Simulation summary

[PBE] TaVO5 (Pm), at 10 GPa: calculated band-gap energy = 1.0 eV